Calculated properties

crystal & space group & theory & hyperbolic window width [eV] & interband ε2 averaged over 800–2500 nm \\
\hline
trigonal CaCu8Zn3 & P3m1, No. 156 & DFT (r2SCAN) & 0.00 & 64 \\
orthorhombic Sc6RuIr5 & Cmmm, No. 65 & DFT (r2SCAN) & 0.00 & 48 \\
monoclinic ZnGa6Sn2 & C2/m, No. 12 & DFT (r2SCAN) & 0.00 & 75 \\
tetragonal CaIr4Zn8 & I4/mmm, No. 139 & DFT (r2SCAN) & 0.00 & 20 \\
monoclinic Sc6P3Se2S & C2/m, No. 12 & DFT (r2SCAN) & 0.00 & 3.8 \\
tetragonal Ca2Pd3AuAl4 & P-4m2, No. 115 & DFT (r2SCAN) & 0.00 & 46 \\
trigonal AgCu2Se2 & P-3m1, No. 164 & r2SCAN+rVV10 & 1.26 & 9.4 \\
orthorhombic Mg3Ag2Zn & Cmmm, No. 65 & DFT (r2SCAN) & 0.00 & 31 \\
orthorhombic VCoB2 & Pnma, No. 62 & DFT (r2SCAN) & 0.00 & 56 \\
tetragonal Y2PdAg & P4/mmm, No. 123 & DFT (r2SCAN) & 0.00 & 14 \\
monoclinic BaNi3Ge2 & C2/m, No. 12 & DFT (r2SCAN) & 0.00 & 36 \\
Y2Rh5P2 & P4/mmm & DFT (r2SCAN) & 0.00 & 40 \\
trigonal Fe2Zn & P-3m1, No. 164 & DFT (r2SCAN) & 0.00 & 16 \\
Zr4AuZn5 & C2/m & DFT (r2SCAN) & 0.00 & 39 \\
tetragonal Ca4Mg3Ag & P4/mmm, No. 123 & DFT (r2SCAN) & 0.00 & 8.8 \\
Nb2Ni9Au & P4/mmm & DFT (r2SCAN) & 0.00 & 56 \\